transition-state theory on rev-vdW-DF2//r2SCAN+rVV10 predicts that the reaction Mo(PhEt)2 → C16H19Mo* + H* (by C-H scission; Mo(PhEt)2 = bis(ethylbenzene)molybdenum) on amorphous WO3 with 4.1 × 10¹⁴ OH/cm² (model of W native oxide) (supercell area 1.46 nm², p_gas = 10 Pa) (remark: this method missed its lab check on sticking probabilities; a lower path may exist; an electron probably moves on adsorption; an upper limit; one patch of a glass that a learned potential made; the adsorbed molecule is an ion; with estimated vibrations) has a log10(k/s⁻¹) from the adsorbed state at 250 °C of -21.2. transition-state theory on rev-vdW-DF2//r2SCAN+rVV10 predicts that the reaction O-[C3H9Si]* + MoCl5 → O-MoCl4* + [C3H9Si]Cl at a full inhibitor layer of (dimethylamino)trimethylsilane (bound by SiMe3(NMe2) + H* → SiC3H9* + C2H7N; 3.3 per nm²), less one molecule per cell, on Si0.5Ge0.5(100) carrying OH on the Si and H on the Ge of each dimer, alternately on either side of the row (supercell area 1.22 nm², p_gas = 10 Pa) (remark: not checked against measurements; an electron may have moved between the precursor and the surface; one random arrangement of the alloy; with estimated vibrations) has a log10(k/s⁻¹) from the adsorbed state at 400 °C of -5.2. transition-state theory on rev-vdW-DF2//r2SCAN+rVV10 predicts that the reaction Ru(EtCp)(NC4H4) → Ru(NC4H4)* + EtCp* (Ru(EtCp)(NC4H4) = (ethylcyclopentadienyl)(pyrrolyl)ruthenium) on clean TiN (100) facet (supercell area 1.16 nm², p_gas = 10 Pa) (remark: this method missed its lab check on sticking probabilities; a lower, reacted state exists; crowded by its periodic images; with estimated vibrations) has a log10(k/s⁻¹) from the adsorbed state at 250 °C of -1.7. transition-state theory on optB88-vdW//r2SCAN+rVV10 predicts that the reaction [C4H9S]* + Ru(C6H6)(chd) → [C4H9S]Ru(C6H6)* + chd (Ru(C6H6)(chd) = (benzene)(1,3-cyclohexadiene)ruthenium) at a full inhibitor layer of butanethiol (bound by BuSH → C4H9S* + ½ H2; 6.1 per nm²), less one molecule per cell, on bare Cu(111) (1.48 nm² cell, gas at 10 Pa) (remark: not checked against measurements; from a constrained structure, not a true saddle; its electronic state is in doubt; with estimated vibrations) has a log10(k/s⁻¹) from the adsorbed state at 250 °C of -26.1. transition-state theory on optB88-vdW//r2SCAN+rVV10 gives the reaction [C4H9S]* + Al(iBu)3 → iBu* + [C4H9S]Al(iBu)2 (Al(iBu)3 = triisobutylaluminium) at a full inhibitor layer of butanethiol (bound by BuSH → C4H9S* + ½ H2; 6.1 per nm²), less one molecule per cell, on clean W(110) (supercell area 1.48 nm², p_gas = 10 Pa) (remark: not checked against measurements; from a constrained structure, not a true saddle; the reference layer relaxed to a lower form; with estimated vibrations) a log10(k/s⁻¹) from the adsorbed state at 250 °C of -32.5. transition-state theory on ωB97M-V//r2SCAN+rVV10 predicts that the reaction Hf(NMe2)4 → HfC8H24N4(H)* (in which the surface's O-H bond parts, with what it took from the surface in brackets; Hf(NMe2)4 = tetrakis(dimethylamido)hafnium) at a full inhibitor layer of (3-aminopropyl)triethoxysilane (bound by APTES + H* → SiC7H18NO2* + C2H6O; 1.7 per nm²), less one molecule per cell, on amorphous HfO2 surface with an OH density of 6.7 nm⁻² (supercell area 1.19 nm², p_gas = 10 Pa) (remark: not checked against measurements; from a constrained structure, not a true saddle; one patch of a glass that a learned potential made; the reference layer relaxed to a lower form; with estimated vibrations) has a log10(k/s⁻¹) from the adsorbed state at 250 °C of 8.6. transition-state theory on optB88-vdW//r2SCAN+rVV10 predicts that the reaction MoO2Cl2 → MoO2Cl* + Cl* at a full inhibitor layer of pyridine (bound by pyridine → C5H4N* + ½ H2; 5.2 per nm²) on bare cubic-phase TaN(100) with a distortion (supercell area 1.54 nm², p_gas = 10 Pa) (remark: not checked against measurements; the adsorbed precursor is ionized, so this holds only at about one per cell; the ideal slab's distortion is peculiar to this cell; the reference layer relaxed to a lower form; with estimated vibrations) has a log10(k/s⁻¹) from the adsorbed state at 400 °C of -11.5. transition-state theory on rev-vdW-DF2//r2SCAN+rVV10 predicts that the reaction [C4H9S]* + HfCl4 → Cl* + [C4H9S]HfCl3 at a full inhibitor layer of butanethiol (bound by BuSH + OH* → C4H9S* + H2O; 5.8 per nm²) on hydroxylated hexagonal La2O3(0001) (10.0 OH/nm²) (supercell area 1.20 nm², p_gas = 10 Pa) (remark: not checked against measurements; a higher saddle may lie on the way; from a constrained structure, not a true saddle; other bonds change too; the slab has a lower form; the surface has many forms, and lower ones may exist; with estimated vibrations) has a log10(k/s⁻¹) from the adsorbed state at 250 °C of -13.6.